Calculations on AlN (wurtzite), Mg content 4.17% and Si content 4.17% of cation sites (stress-free, Al44Mg2Si2N48 SQS supercell, one configuration) with r²SCAN+rVV10 yield an ECN(N) of 3.9 and a mean bond length around N of 1.885 angstrom.

With r²SCAN+rVV10, we obtain for zinc blende Al0.67Sc0.33N with Ca on 4.17% of the cation sites and O on 4.17% of the anion sites (stress-free, one quasi-random Al30Sc16Ca2N46O2 cell) an ECN(N) of 3.8, a mean bond length around N of 1.956 angstrom, an ECN(O) of 3.4 and a mean bond length around O of 1.985 angstrom.

With r²SCAN+rVV10, we obtain for AlN (wurtzite), Zn content 16.7% and Hf content 16.7% of cation sites ((0001) growth plane, +2% biaxial strain, disorder represented by a single quasi-random Al32Zn8Hf8N48 supercell) an ECN(N) of 3.8 and a mean bond length around N of 1.952 angstrom.

Calculations on wurtzite AlN with Ca on 8.33% of the cation sites and Zr on 8.33% of the cation sites ((0001) film at +1% biaxial strain, one quasi-random Al40Ca4Zr4N48 cell) with r²SCAN+rVV10 yield an ECN(N) of 3.7 and a mean bond length around N of 1.927 angstrom.

With r²SCAN+rVV10, we obtain for AlN (wurtzite), Mg content 25% and Zr content 25% of cation sites (stress-free, Al24Mg12Zr12N48 SQS supercell, one configuration) an ECN(N) of 3.8 and a mean bond length around N of 1.975 angstrom.

With r²SCAN+rVV10, we obtain for La-doped wurtzite Al0.75Sc0.25N with La on 8.33% of cation sites ((0001) growth plane, -1% biaxial strain, disorder represented by a single quasi-random Al32Sc12La4N48 supercell) an ECN(N) of 3.6 and a mean bond length around N of 1.943 angstrom.

With r²SCAN+rVV10, we obtain for B1-phase Ga0.75Sc0.25N with In occupying 8.33% of cation sites (stress-free, Ga32Sc12In4N48 SQS supercell, one configuration) an ECN(N) of 5.9 and a mean bond length around N of 2.156 angstrom.

Calculations on Al0.75Sc0.25N, layered hexagonal, buckling suppressed by constraint, Y dopant on 4.17% of cation sites (stress-free, Al34Sc12Y2N48 SQS supercell, one configuration) with r²SCAN+rVV10 yield an ECN(N) of 4.5 and a mean bond length around N of 2.007 angstrom.

With r²SCAN+rVV10, we obtain for zinc blende GaN with Zn on 12.5% of the cation sites and Ti on 12.5% of the cation sites (stress-free, one quasi-random Ga36Zn6Ti6N48 cell) an ECN(N) of 3.9 and a mean bond length around N of 1.950 angstrom.

Calculations on AlN (wurtzite), Mg content 8.33% and Zr content 8.33% of cation sites ((0001) growth plane, +1% biaxial strain, disorder represented by a single quasi-random Al40Mg4Zr4N48 supercell) with r²SCAN+rVV10 yield an ECN(N) of 3.9 and a mean bond length around N of 1.924 angstrom.

Calculations on wurtzite GaN with Zn on 33.3% of the cation sites and Nb on 16.7% of the cation sites (stress-free, one quasi-random Ga24Zn16Nb8N48 cell) with r²SCAN+rVV10 yield an ECN(N) of 3.9 and a mean bond length around N of 1.972 angstrom.

With r²SCAN+rVV10, we obtain for zinc blende AlN with Mg on 25% of the cation sites and Hf on 25% of the cation sites (stress-free, one quasi-random Al24Mg12Hf12N48 cell) an ECN(N) of 3.8 and a mean bond length around N of 1.972 angstrom.